DFT results

According to TASK, interstitial H near the orthorhombic HfO2(100)/amorphous SiO2 interface (0.7 Å into the amorphous SiO2 from interface 1, bonded to 1 O at charge +1, bonded to 1 Si at charge -1) (remark: one site in one model; shallow levels aren't counted) has a stable charge with the Fermi level at the VBM of orthorhombic HfO2 of 1 e and a stable charge with the Fermi level at the CBM of orthorhombic HfO2 of -1 e.